Crystal; Symmetry; Case; Theory; Result
BeSnP2; Pna21; -; HSE06 with spin-orbit coupling where it matters, at 300 K; density-of-states mass of the electrons in HSE06 0.82 mₑ
Cd4Mg2Ba3As6; I4/mmm; carriers: both; HSE06 with spin-orbit coupling where it matters, at 300 K; "density-of-states mass of the electrons in HSE06 0.48 mₑ; density-of-states mass of the holes in HSE06 1.89 mₑ"
WZnN2; R3m; -; HSE06 with spin-orbit coupling where it matters, at 300 K; density-of-states mass of the electrons in HSE06 1.03 mₑ
GaZnAsS; R3m; -; HSE06 with spin-orbit coupling where it matters, at 300 K; density-of-states mass of the electrons in HSE06 0.14 mₑ
PtGeTe; P2_13; carriers: electrons; HSE06 with spin-orbit coupling where it matters, at 300 K; density-of-states mass of the electrons in HSE06 1.38 mₑ
Sn3TiO8; Pc; carriers: electrons; HSE06 with spin-orbit coupling where it matters, at 300 K; density-of-states mass of the electrons in HSE06 0.58 mₑ
GaSi4As; P6_3mc; -; HSE06 with spin-orbit coupling where it matters, at 300 K; density-of-states mass of the electrons in HSE06 1.57 mₑ
GeSe; C2/m; carriers: electrons; HSE06 with spin-orbit coupling where it matters, at 300 K; density-of-states mass of the electrons in HSE06 0.42 mₑ
Cu2ZrTe2Se; C2/m; -; HSE06 with spin-orbit coupling where it matters, at 300 K; density-of-states mass of the electrons in HSE06 1.21 mₑ
ZnSnF6; Fm-3m; -; HSE06 with spin-orbit coupling where it matters, at 300 K; density-of-states mass of the electrons in HSE06 0.46 mₑ
AlCdCuTe3; Cm; -; HSE06 with spin-orbit coupling where it matters, at 300 K; density-of-states mass of the electrons in HSE06 0.14 mₑ
GeS; P2_1/m; carriers: electrons; HSE06 with spin-orbit coupling where it matters, at 300 K; density-of-states mass of the electrons in HSE06 0.30 mₑ